First-principles data

Formula  Symmetry  Theory  Result
orthorhombic perovskite CoYO3  -  r2SCAN+U shifted to the HSE06 gap  refractive index at long wavelengths 2.34; electronic permittivity 5.47; refractive index at 589 nm 2.47; birefringence at long wavelengths 0.045; birefringence at 589 nm 0.056; Abbe number 12
rhombohedral Sn2CuRh4Y  R-3m  r²SCAN  mean Bader charge (Y) 1.64 e; mean Bader charge (Rh) -0.73 e; mean Bader charge (Cu) 0.21 e; mean Bader charge (Sn) 0.54 e
Ce2PmHoN4  P2/m  r²SCAN  volume 15.8 Å³/atom
monoclinic Cd3AsI3  Pm  r2SCAN+rVV10  field gradient Vzz (As) 2.17 ×10²¹ V/m²; field gradient's asymmetry (As) 0.85; quadrupole coupling size (As) 16.3 MHz; highest NQR line (As) 9.08 MHz
Ag2CuRhO4  P2/m  HSE  theoretical band gap 0.82 eV
monoclinic RhAg3Cl6  P21/c  r2SCAN shifted to the HSE06 gap  refractive index at long wavelengths 2.27; electronic permittivity 5.13; refractive index at 589 nm 2.45; birefringence at long wavelengths 0.085; birefringence at 589 nm 0.124; onset of direct absorption at 1 per μm 2.86 eV
triclinic C17H12N2O  P-1  r2SCAN+rVV10 shifted to the HSE06 gap  refractive index at long wavelengths 1.89; electronic permittivity 3.57; refractive index at 589 nm 2.05; birefringence at long wavelengths 0.564; birefringence at 589 nm 0.865; onset of direct absorption at 1 per μm 2.65 eV
CaMn(PO4)2  C2/m  HSE  theoretical band gap 3.09 eV